Computed values

r2SCAN run on La3SbO7 (P-1), 121Sb Mössbauer spectrum finished: mean isomer shift against InSb = 7.71 mm/s
r2SCAN run on BaZn12 (I4/mmm, tetragonal) finished: reflectance (450 nm) = 78 %, reflectance (550 nm) = 76 %, reflectance (633 nm) = 75 %, reflectance (650 nm) = 74 %
r2SCAN run on CuSO4 (P-1, triclinic) finished: electron mass (at 11° from [1−11]) = 7.7 m_e, electron mass (at 18° from [110]) = 16 m_e
r2SCAN run on Sr2La4Mg2RuO12 (I4/mmm, tetragonal) finished: log moment slope with log volume = 0.12, hydrostatic bulk modulus = 151 GPa